First-principles data

Calculations on an O atom (bonded to 1 In, 1 Ga and 2 Zn; 3.81 Å from the defect) at interstitial H (charge +1; as a hydroxyl; nearest metals Ga at 2.5 Å, Zn at 2.5 Å, Zn at 2.7 Å, Ga at 2.8 Å and Ga at 3.0 Å) in amorphous InGaZnO4 with HSE06 on r2SCAN geometries (remark: such values missed their lab check; a learned potential made the glass; includes a lasting rearrangement of the glass) yield an oxygen-17 quadrupolar coupling C_Q of 2.97 MHz.